r2SCAN predicts that Ca₅Sr₇ (Cmmm) has a shear modulus G of 7.4 GPa, an E-modulus of 18.9 GPa, a transverse contraction ratio of 0.28, a theoretical density of 2.24 g cm⁻³, a bulk modulus of elasticity of 14.0 GPa and a universal elastic anisotropy (AU) of 6.9. r2SCAN gives PrNpO4 (R-3m) a 300 K effective density of valence-band states NV of 3.8e+19 per cm³, an energy separation to the next valence band of the same spin of 0.52 eV and an energy separation between the spin-up and spin-down valence-band maxima of 1.67 eV. r²SCAN+rVV10 predicts that SnAg₂LaSe₄ (P2/m) has an interband contribution to ε2 at 3 eV of 11 and an interband contribution to ε2 at 5 eV of 10. r2SCAN gives ZnPt₂Ca₂ (C2/c) a Bader volume averaged over Ca sites of 14.0 Å3, a Bader volume averaged over Pt sites of 29.3 Å3 and a Bader volume averaged over Zn sites of 18.8 Å3. r2SCAN gives DyAg2In (Fm-3m) a number of 5p electrons per indium atom in filled states of 2.7 and a centre of gravity of the occupied In 5p states with respect to the Fermi energy of -2.47 eV. r²SCAN+U predicts that nickelic sulfate (R3̄) has a V/N of 12 Å^3/atom. r²SCAN+rVV10 shifted to the HSE06 gap predicts that C₁₃H₁₁NO (P1̄) has an E_onset (direct absorption, α = 1/μm) of 4.20 eV, a calculated offset of the absorption onset above the band gap of 0.12 eV, an E_onset (direct absorption, α = 10/μm) of 4.22 eV, a coefficient of direct absorption for 589 nm light of 0.00 per μm and an ideal PCE at 0.5 μm absorber thickness (direct transitions only) of 0.0 %. HSE06 predicts that Sc₂Cs₂TeSe₃ (P3m1) has a calculated band gap of 1.4 eV.